Computed values

crystal & space group & case & functional & remark & electron effective mass [m₀] \\
\hline
demicheleite-(Cl) (BiSCl) & - & -4.5% axial strain in the [010] direction & PBE+D3(BJ) & - & 0.67 \\
AlBN2 & Cm & -1% biaxial strain in the (001) plane & r2SCAN+rVV10 & - & 0.77 \\
LiInPI & R3m & at 2 GPa & PBEsol & - & 0.39 \\
Ba2TiSnO6 & P4/mmm & +1.5% uniaxial strain along [110] & LAK & doubtful & 0.79 \\